With PBE+D3(BJ), we obtain for In₂Ga₂SSe₃ [P3m1] an electron effective mass of 0.10 m_e. With AM05, we obtain for Sn2GeSeTe2 [P3m1] a V/N of 28.0 A^3/atom. With GGA-PBEsol, we obtain for Au₄NiAgSn₆ intermetallic [P3m1] a density of 10.78 g/cm3, a ⟨dNN⟩ of 2.733 Å, a lattice parameter along the a axis of 4.242 Å, a lattice parameter c of 16.48 Å and an average of the 8 shortest interatomic distances from the Ni site of 2.645 Å. With GGA-PBE, we obtain for Sc₄YAlN₆ (scandium yttrium aluminum nitride) [C2/m] (remark: doubtful: the gap is so narrow that the bands may be inverted) an electron effective mass of 0.26 m_e.